DFT results

Q: What does hybrid DFT (HSE06) give for tetragonal Sr2CuCrO3S(100) (P4/nmm, No. 129) (t_film = 5.8 Å)?
A: The CBM depth below vacuum is 2.01 eV.

Q: What does vdW-DF-cx give for rhombohedral Ag-Cu compound AgCu (R-3m, No. 166)?
A: The formation energy is 0.14 eV per atom.

Task: estimate the DFT (r2SCAN) result for H substituting for O (next to 2 Cd, 1 Ga and 1 In) in CdInGaO4 (Cm) (1 in 16).
Answer: calculated widest band gap in the vicinity of the Fermi level 1.224 eV and calculated electronic gap between occupied and empty levels 0.000 eV

Q: What does DFT (PBEsol) give for a neutral vacant In site (Va_In) in rhombohedral Pd-In compound Pd5In (R32, No. 155) (Pd-rich limit, 24-atom supercell)?
A: The defect formation energy is 1.85 eV.

Q: What does LDA+U give for Pt at the Ni position (Pt_Ni) in a sheet of tin nickel fluoride (Sn2NiF6) (1/4 substitution)?
A: The highest spin magnetic moment among all atomic sites is 1.733 μB.

Task: estimate the DFT (r2SCAN) result for tetragonal U-Ru-Sn compound U2Ru2Sn(100) (P4/mbm, No. 127) (t_film = 11.2 Å).
Answer: mean nearest-neighbor separation 2.696 angstrom, slab thickness between the outermost nuclei 9.547 angstrom and separation of the closest pair of atoms 2.623 angstrom

Q: What does hybrid DFT (HSE06) give for a neutral As antisite on the P site (As_P) (site 1 of 4) in trigonal In5GaP4As2 (P3m1, No. 156) (supercell size: 36 atoms)?
A: The calculated widest band gap in the vicinity of the Fermi level is 0.937 eV and the calculated electronic gap between occupied and empty levels is 0.937 eV.

Q: What does DFT (PBEsol) give for a neutral vacant Mo site (Va_Mo) in cubic Mo-Cr compound MoCr2 (Fd-3m, No. 227) (supercell size: 24 atoms)?
A: The density of states within about 0.4 eV of the Fermi energy is 1.120 states/eV per atom.

Task: estimate the DFT (r2SCAN) result for a neutral Al antisite on the B site (Al_B) in monoclinic GaAlBN3 (Cc, No. 9) (36-atom cell, chemical potentials of the pure elements).
Answer: defect formation energy -0.96 eV

Q: What does DFT (PBEsol) give for a neutral vacant Sn site (Va_Sn) (site 1 of 2) in trigonal tin silicide (SnSi5) (P3m1, No. 156) (supercell size: 36 atoms)?
A: The density of states within about 0.4 eV of the Fermi energy is 0.170 states/eV per atom.

Task: estimate the DFT (PBEsol) result for rhombohedral sodium lithium rhodium sulfide (NaLi2Rh3S6) (R-3, No. 148).
Answer: cell volume per atom 16.2 Å3/atom

Q: What does DFT (r2SCAN) give for monoclinic AcHO2(100) (P2_1/m, No. 11) (t_film = 13.0 Å)?
A: The CBM depth below vacuum is 1.16 eV.